* amorphous InGaZnO4 of low density (5.24 g/cm³), O atom (bonded to 2 Ga and 1 Zn; 2.78 Å from the defect) at an O vacancy (charge +2; the missing O was bonded to 2 Ga and 1 Zn; nearest metals Ga at 2.2 Å, Zn at 2.3 Å, Ga at 2.6 Å, Zn at 3.0 Å and Ga at 3.3 Å): LAK on r2SCAN geometries (remark: such values missed their lab check; a learned potential made the glass; the structure isn't a minimum in HSE06; includes a lasting rearrangement of the glass) ¹⁷O C_Q 5.40 MHz